{"formula": "a-Si₃N₄ with 4.3 NH₂/nm² and 4.3 NH/nm²", "case": "reaction Ta(NtBu)(NMe2)3 → TaC10H27N4* (in which the surface's N-Si bond parts; Ta(NtBu)(NMe2)3 = (tert-butylimido)tris(dimethylamido)tantalum), 1.16 nm² cell, gas at 10 Pa", "xc": "transition-state theory on rev-vdW-DF2//r²SCAN+rVV10", "remark": "this method missed its lab check on sticking probabilities; crowded by its periodic images; its edge-sharing tetrahedra may be unusually reactive; one patch of a glass that a learned potential made; the slab has a lower form; with estimated vibrations", "decadic logarithm of the rate coefficient in s⁻¹ for reaction out of the adsorbed state at 250 °C": -0.5}
{"formula": "methylated a-SiO₂ (SiOCH model) with 2.8 Si-CH₃ and 1.4 OH per nm²", "case": "reaction O-H* + Si3H8 → O-SiH2(SiH3)* + SiH4, 1.45 nm² cell, gas at 10 Pa", "xc": "transition-state theory on optB88-vdW//r²SCAN+rVV10", "remark": "r2SCAN+rVV10 missed its lab check on sticking probabilities; one patch of a glass that a learned potential made; the slab may have a lower form; with estimated vibrations", "decadic logarithm of the rate coefficient in s⁻¹ for reaction out of the adsorbed state at 250 °C": -4.6}
{"formula": "clean Ru(0001)", "case": "reaction Ru(tmm)(CO)3 → Ru(tmm)(CO)3* (between the inhibitors; Ru(tmm)(CO)3 = tricarbonyl(trimethylenemethane)ruthenium) at a full inhibitor layer of thiophene (bound by thiophene → C4H4S*; 2.5 per nm²), less one molecule per cell,, 1.57 nm² cell, gas at 10 Pa", "xc": "transition-state theory on rev-vdW-DF2//r²SCAN+rVV10", "remark": "not checked against measurements; from a constrained structure, not a true saddle; the top may be a constrained point on the way into the layer; with estimated vibrations", "decadic logarithm of the rate coefficient in s⁻¹ for reaction out of the adsorbed state at 250 °C": 10.0}